DFT results

| compound | space group | system | functional | result | lab value |
|---|---|---|---|---|---|
| Pd2AgZn | I4/mmm | (211) surface | r²SCAN | surface energy 1.41 J/m2 | - |
| orthorhombic Cu2GeO3 | No. 36 | - | HSE | theoretical band gap 2.48 eV | - |
| tetragonal CsPd2P2 (105) surface | No. 139 | - | r²SCAN | work function 3.14 eV | - |
| 2H-LiNbS2 | P63/mmc | - | r²SCAN | formation energy -1.50 eV/atom | - |
| tetragonal Ta2WMo3 | No. 99 | spin-orbit: if heavy | the Boltzmann equation for a metal (on r²SCAN's electron-phonon coupling, with PBEsol's spin-orbit correction) | phonon-limited resistivity at 300 K in r2SCAN, with any correction for spin-orbit coupling 4.63 μΩ cm; phonon-limited resistivity at 300 K along the best direction in r2SCAN, with any correction for spin-orbit coupling 4.10 μΩ cm; ratio of the highest to the lowest resistivity by direction in r2SCAN, with any correction for spin-orbit coupling 1.52; mean free path of electrons at 300 K 23.9 nm; Drude lifetime of the electrons at 300 K in r2SCAN, with any correction for spin-orbit coupling 25.9 fs; resistivity at 300 K of a square wire 8 nm wide in r2SCAN, with any correction for spin-orbit coupling 17.0 μΩ cm | - |
| orthorhombic Mn2Fe3Ga3 | No. 47 | - | r²SCAN | net magnetic moment 1.69 μB/atom | - |
| ThMo2Ge2 | Imma | - | r²SCAN | net magnetic moment 0.00 μB/atom | - |
| rhombohedral SrThN2 | No. 166 | temperature: 600, bands: hse06, carriers: holes, doping: 19 | perturbation theory (r²SCAN) | electronic permittivity, as AMSET was given it 6.9 | - |
| cubic Au4Al3 | No. 229 | - | GGA-PBEsol | shear modulus 34 GPa; Young's modulus 93 GPa | - |
| triclinic iron(II) titanate | No. 2 | - | r²SCAN+U | formation energy -2.59 eV/atom | FeTiO3 (ilmenite, R-3): formation enthalpy -297.9 kcal/mol (298 K) |
| tetragonal Cu2BeSiS4 | No. 82 | - | r²SCAN | shear modulus 48 GPa; Young's modulus 122 GPa | - |
| orthorhombic Nb3CuB3 (010) surface | No. 63 | - | r²SCAN | surface energy 3.07 J/m2 | - |
| monoclinic Mo3Al2Ge4 | No. 5 | - | r²SCAN, with independent particles | film's extinction coefficient k at 365 nm 2.45; film's refractive index n at 365 nm 3.88 | - |
| ZnBe3Se4 | Pmn21 | (100) surface | r²SCAN+rVV10 | surface energy 0.60 J/m2 | - |
| W2CuAl4Si | P-4m2 | - | r²SCAN | density 8.33 g/cm³; energy above competing phases 86 meV/atom; cohesive energy 5.00 eV/atom; states at Fermi level 0.44 per eV per atom | - |
| tetragonal Mg2Si5As8 (110) surface | No. 81 | - | r²SCAN | surface energy 0.51 J/m2 | - |
| rhombohedral Cr5O12 | No. 148 | temperature: 300 | r²SCAN+U | share of the heat-carrying phonons' scattering that is by four-phonon collisions at 300 K by the Boltzmann equation in r2SCAN+U 30.0 %; free path beyond which half of the heat is carried at 300 K by the Boltzmann equation in r2SCAN+U 1.3 nm | - |
| monoclinic CsIn(TeO3)BrCl | No. 14 | - | HSE | theoretical band gap 4.33 eV | - |
| monoclinic Mg2Ni3O8 | No. 12 | temperature: 300, mass of: Mg, mass: 55.0 | Boltzmann equation in r²SCAN+U, with Mg's mass set to 55 | share of the lattice thermal conductivity that is tunnelling between modes at 300 K by the Boltzmann equation in r2SCAN+U, with one element's mass changed 1.46 %; share of the heat-carrying phonons' scattering that is by four-phonon collisions at 300 K by the Boltzmann equation in r2SCAN+U, with one element's mass changed 5.3 %; free path beyond which half of the heat is carried at 300 K by the Boltzmann equation in r2SCAN+U, with one element's mass changed 68.3 nm; lattice thermal conductivity along a at 300 K by the Boltzmann equation in r2SCAN+U, with one element's mass changed 14.92 W/(m K); lattice thermal conductivity along b at 300 K by the Boltzmann equation in r2SCAN+U, with one element's mass changed 21.40 W/(m K); lattice thermal conductivity along c at 300 K by the Boltzmann equation in r2SCAN+U, with one element's mass changed 22.34 W/(m K) | - |
| triclinic Bi2SiTeO8 | No. 2 | - | HSE | theoretical least direct gap 4.16 eV | - |
| rhombohedral Ba3SnS | No. 161 | - | r²SCAN | formation energy -1.36 eV/atom | - |
| cubic CdTe2 | No. 205 | temperature: 300 | r²SCAN+rVV10 | lattice thermal conductivity in its best direction at 300 K by the Boltzmann equation in r2SCAN 0.79 W/(m K); mean lattice thermal conductivity with one isotope of each element at 300 K by the Boltzmann equation in r2SCAN 0.79 W/(m K); share of the heat-carrying phonons' scattering that is by four-phonon collisions at 300 K by the Boltzmann equation in r2SCAN 13.4 %; free path beyond which half of the heat is carried at 300 K by the Boltzmann equation in r2SCAN 16.8 nm; lattice thermal conductivity along a at 300 K by the Boltzmann equation in r2SCAN 0.79 W/(m K); lattice thermal conductivity along b at 300 K by the Boltzmann equation in r2SCAN 0.79 W/(m K) | - |
| tetragonal La4CON2 | No. 139 | - | GGA-PBEsol | bulk modulus 94 GPa | - |
| tetragonal Cu2AuTaTe4 | No. 111 | temperature: 300 | r²SCAN | lattice thermal conductivity in its best direction at 300 K by the Boltzmann equation in r2SCAN 2.84 W/(m K); mean lattice thermal conductivity with one isotope of each element at 300 K by the Boltzmann equation in r2SCAN 2.78 W/(m K); share of the heat-carrying phonons' scattering that is by four-phonon collisions at 300 K by the Boltzmann equation in r2SCAN 9.4 %; free path beyond which half of the heat is carried at 300 K by the Boltzmann equation in r2SCAN 103.2 nm; lattice thermal conductivity along a at 300 K by the Boltzmann equation in r2SCAN 2.84 W/(m K); lattice thermal conductivity along b at 300 K by the Boltzmann equation in r2SCAN 2.84 W/(m K) | - |